Calculated properties

Compound & Space group & Functional & Result \\
\hline
Sc2VO5 & Pna21 & r2SCAN+U & energy above hull 32 meV/atom; density 4.16 g/cm³ \\
Nb4Ta2Ba7O21 & R-3m & r2SCAN & plasma frequency 1.79 eV; rms Fermi velocity 3.53 ×10⁵ m/s; resistivity times mean free path 58.1 ×10⁻¹⁶ Ω m²; lowest plasma frequency 0.02 eV; highest plasma frequency 2.19 eV; resistivity times mean free path along best axis 38.7 ×10⁻¹⁶ Ω m² \\
PdCuTeO6 & C2/c & r2SCAN & electron density of states mass 3.1 m_e; effective density of conduction states at 300 K 1.3e+20 per cm³; distance to the next conduction band of its spin 1.00 eV; hole mass 3.5 m_e; hole density of states mass 7.2 m_e; effective density of valence states at 300 K 4.9e+20 per cm³ \\
LaSeO4Cl & C2/m & r2SCAN shifted to the HSE06 gap & onset of direct absorption at 1 per μm 5.40 eV; calculated onset above band gap 0.45 eV; onset of direct absorption at 10 per μm 6.00 eV; direct absorption at 589 nm 0.00 per μm; efficiency of an ideal solar cell 0.5 μm thick by direct absorption 0.0 % \\
Ag2Mg3Ca & P6/mmm & r2SCAN & volume 22.9 Å³ per atom \\
Ag2SiTe3 & Imm2 & r2SCAN+rVV10 & states at the Fermi level 0.12 per eV per atom \\
GaZrHf & Fmmm & r2SCAN & elastic constant (C11) 199 GPa; elastic constant (C12) 93.5 GPa; elastic constant (C13) 81.2 GPa; elastic constant (C22) 176 GPa; elastic constant (C23) 68.7 GPa; elastic constant (C33) 211 GPa \\
FeTi4(PO4)6 & C2 & r2SCAN+U & calculated band gap 2.26 eV \\